{"compound": "Y6Au2Al", "space_group": "Immm, orthorhombic", "method": "r2SCAN", "average net Bader charge per Y atom [e]": 1.18, "average net Bader charge per Au atom [e]": -2.36, "average net Bader charge per Al atom [e]": -2.34}
{"compound": "Sr2Cu4GeSi3", "space_group": "P-4m2", "method": "r2SCAN", "wavelength of the dip in reflectivity [nm]": 450, "dip reflectance [%]": 28}
{"compound": "Ca6NiN5", "space_group": "P63/mcm, hexagonal", "method": "r2SCAN", "avg. spin mag. moment per Ni (own + induced) [μ_B]": 0.86}
{"compound": "BaSrZn2Bi4", "space_group": "I4mm", "method": "r²SCAN+rVV10", "optical reflectivity R at 450 nm [%]": 54, "optical reflectivity R at 550 nm [%]": 40, "optical reflectivity R at 633 nm [%]": 37, "optical reflectivity R at 650 nm [%]": 36}
{"compound": "SrPdAl", "space_group": "P4/nmm", "method": "r2SCAN", "volume [Å^3/atom]": 24.4}
{"compound": "TaMn2Al5", "space_group": "I4/mmm, tetragonal", "method": "r2SCAN", "N(E_F) [per eV per atom]": 0.51}
{"compound": "Hg5I2", "space_group": "C2/m, monoclinic", "method": "r²SCAN+rVV10", "∂E_g/∂p [meV/GPa]": -263, "calculated volumetric deformation potential of the energy gap [eV]": 5.53, "calculated rate of change of the minimum vertical gap with the natural logarithm of volume [eV]": 5.46, "K [GPa]": 21.1}
{"compound": "Rb2BaSrCl6", "space_group": "P21/c", "method": "r²SCAN+rVV10", "V_zz(Rb) [×10²¹ V/m²]": -2.31, "η_Q(Rb)": 0.84, "unsigned quadrupole coupling constant (QCC) of Rb [MHz]": 7.47, "frequency of the uppermost Rb NQR line [MHz]": 4.15, "V_zz(Ba) [×10²¹ V/m²]": -1.76, "η_Q(Ba)": 0.26}
{"compound": "Rh2ZnSn4", "space_group": "R-3m, rhombohedral", "method": "r2SCAN", "remark": "metallic, and in good metals electrons carry most of the heat", "bulk-to-shear modulus ratio": 2.86, "longitudinal speed of sound [km/s]": 3.97, "shear sound velocity [km/s]": 1.94, "average sound speed v_avg [km/s]": 2.18, "θ_D [K]": 235, "theoretical minimum κ_L [W/mK]": 0.58}
{"compound": "MgAg12Al6", "space_group": "R-3, rhombohedral", "method": "r2SCAN", "elastic constant C15 [GPa]": -16.2}
{"compound": "C15H13Cl4N3Zn", "space_group": "Imm2, orthorhombic", "method": "HSE06", "calculated min. direct gap [eV]": 3.30, "calculated band gap including spin-orbit coupling [eV]": 3.30}
{"compound": "LaFeSi2", "space_group": "Pnma, orthorhombic", "method": "r2SCAN", "Bader volume averaged over La sites [Å^3]": 21.2, "Bader volume averaged over Fe sites [Å^3]": 14.2, "Bader volume averaged over Si sites [Å^3]": 19.7}
{"compound": "Ba2BiO4", "space_group": "I4/mmm, tetragonal", "method": "r2SCAN", "bulk modulus K [GPa]": 98}
{"compound": "CuAu3Zn2", "space_group": "Cmmm, orthorhombic", "method": "r2SCAN", "wavelength of the dip in reflectivity [nm]": 460, "dip reflectance [%]": 50}
{"compound": "MgSiO3", "space_group": "Pbcn", "expt.": "MgSiO3 (enstatite, Pbca): band gap 8.8 eV (300 K, normal-incidence specular reflectance)", "method": "HSE06", "calculated min. direct gap [eV]": 6.63, "calculated band gap including spin-orbit coupling [eV]": 6.63}
{"compound": "YIrGa2", "space_group": "Cmcm", "method": "r2SCAN", "volume-normalized absorption cross section of a small nanosphere in water (400–700 nm) [μm²/μm³]": 18, "volume-normalized absorption cross section of a small nanosphere in water (700–1350 nm) [μm²/μm³]": 6.1}
{"compound": "Fe2ScTiO6", "space_group": "R3, rhombohedral", "method": "r²SCAN+U", "electron effective mass in the ab plane [m₀]": 14, "m_e*[001] [m₀]": 4.8}
{"compound": "ScRu2In", "space_group": "Cm", "method": "HSE06", "calculated band-gap energy [eV]": 0.00}
{"compound": "Hf4PtAl", "space_group": "I422, tetragonal", "method": "r2SCAN", "Hf 5d partial density of states at the Fermi level per eV per Hf atom": 1.09, "Pt 5d partial density of states at the Fermi level per eV per Pt atom": 0.25, "Al 3p partial density of states at the Fermi level per eV per Al atom": 0.32}
{"compound": "PdCuAuAl", "space_group": "F-43m, cubic", "method": "r2SCAN", "bulk modulus K [GPa]": 166}
{"compound": "La2AgGa7", "space_group": "P-4m2", "method": "r2SCAN", "bare conduction-electron plasma energy E_p [eV]": 2.79, "minimum unscreened plasma energy over polarizations [eV]": 1.61, "ħω of the lowest plasmon [eV]": 13.32, "−ε′/ε″ (633 nm)": 0.07, "fraction of incident sunlight absorbed by an opaque specimen [%]": 36, "luminous transmittance of a 10 nm thick film [%]": 16}
{"compound": "K2TiSeS2", "space_group": "Cmcm, orthorhombic", "method": "r²SCAN+rVV10", "V_zz(K) [×10²¹ V/m²]": 1.51, "η_Q(K)": 0.96, "unsigned quadrupole coupling constant (QCC) of K [MHz]": 2.20, "frequency of the uppermost K NQR line [MHz]": 1.26, "V_zz(Ti) [×10²¹ V/m²]": 2.17, "η_Q(Ti)": 0.72}
{"compound": "LaCu2P2", "space_group": "P-3m1, trigonal", "method": "r2SCAN", "average interband dielectric loss factor ε″ over the 800–2500 nm band": 11}
{"compound": "MnRu3", "space_group": "P63/mmc, hexagonal", "method": "r2SCAN", "(ρλ)_max (worst transport axis) [×10⁻¹⁶ Ω m²]": 9.30, "current spin polarisation P [%]": 22}